DFT results

## TlY6S4 [Cmcm], (130) surface
DFT (r2SCAN) results
non-dissociative H$_{2}$ adsorption energy with the r2SCAN functional: -0.22 eV

## InMgAgSe$_{3}$ [Cm], (010) face
DFT (r2SCAN) results
non-dissociative H$_{2}$ adsorption energy with the r2SCAN functional: -0.12 eV

## Cu2MgSiTe3Se [Cm], (010) surface
DFT (r2SCAN) results
non-dissociative H$_{2}$ adsorption energy with the r2SCAN functional: -0.11 eV

## M-type lutetium orthotantalate [C2/c], (010) face
DFT (r2SCAN) results
non-dissociative H$_{2}$ adsorption energy with the r2SCAN functional: -0.10 eV

## Zr4CoN2 [Cmcm], (130) surface
DFT (r2SCAN) results
non-dissociative H$_{2}$ adsorption energy with the r2SCAN functional: -0.28 eV

## CrB-type YGe [Cmcm], (010) surface
DFT (r2SCAN) results
non-dissociative H$_{2}$ adsorption energy with the r2SCAN functional: -0.16 eV

## Cr$_{3}$AlMg$_{2}$S$_{8}$ [R$\bar{3}$m], (01$\bar{1}$2) face
DFT (r2SCAN) results
non-dissociative H$_{2}$ adsorption energy with the r2SCAN functional: -0.20 eV

## Zr$_{4}$N$_{5}$ [C2/m], (201) face
DFT (r2SCAN) results
non-dissociative H$_{2}$ adsorption energy with the r2SCAN functional: -0.15 eV

## NbScO$_{2}$ [P2$_{1}$/m], (001) face
DFT (r2SCAN) results
non-dissociative H$_{2}$ adsorption energy with the r2SCAN functional: -0.72 eV

## AlZr$_{4}$N$_{2}$ [Cmcm], (130) face
DFT (r2SCAN) results
non-dissociative H$_{2}$ adsorption energy with the r2SCAN functional: -0.45 eV

## TiSb (titanium monoantimonide) [Fm$\bar{3}$m], (100) face
DFT (r2SCAN) results
non-dissociative H$_{2}$ adsorption energy with the r2SCAN functional: -0.26 eV

## Y$_{4}$GeN$_{3}$ [P6$_{3}$/mmc], (21$\bar{3}$0) face
DFT (r2SCAN) results
non-dissociative H$_{2}$ adsorption energy with the r2SCAN functional: -0.22 eV